{"formula": "MnFe6Co", "sg": "P4/mmm", "case": "+0.75% uniaxial strain along [001]", "xc": "SevenNet-l3i5 (machine-learned potential)", "volume [Å³/atom]": 11.5}
{"formula": "Y₃Ru₂Zn₄", "sg": "C2/m, no. 12", "case": "(001)-plane biaxial strain: +1%", "xc": "r²SCAN", "volume [Å³/atom]": 19.6}
{"formula": "LaAuSe₂", "sg": "Pnnm, no. 58", "xc": "HSE06", "volume [Å³/atom]": 28.8}
{"formula": "SbS", "sg": "P3̄m1, no. 164", "xc": "SevenNet-l3i5+D3(BJ) (machine-learned potential)", "volume [Å³/atom]": 24.3}
{"formula": "SiTe", "sg": "C2, no. 5", "xc": "HSE06+D3", "volume [Å³/atom]": 31.1}
{"formula": "GaAlPAs", "sg": "Pmm2, no. 25", "xc": "SCAN", "volume [Å³/atom]": 21.6}
{"formula": "PtCuO₂", "sg": "R3̄m, no. 166", "xc": "SevenNet-0 (machine-learned potential)", "volume [Å³/atom]": 11.0}
{"formula": "MgYPd", "sg": "Pnma, no. 62", "xc": "MS1", "volume [Å³/atom]": 21.7}
{"formula": "Cu₅Rh₇", "sg": "P3m1, no. 156", "xc": "GGA-PBEsol", "volume [Å³/atom]": 12.8}
{"formula": "MgBi₂O₆", "sg": "C2/m, no. 12", "xc": "r²SCAN", "volume [Å³/atom]": 13.7}
{"formula": "Ag₂Cu₄Pt", "sg": "Imm2, no. 44", "case": "+1.2% axial strain in the [100] direction", "xc": "EAM (force field)", "remark": "doubtful: it relaxed to a cell whose proportions differ from the given one's by over 8%", "volume [Å³/atom]": 13.9}
{"formula": "CdZnSe₂", "sg": "P3m1, no. 156", "xc": "PET-OMat-S+D3(BJ) (machine-learned potential)", "volume [Å³/atom]": 25.6}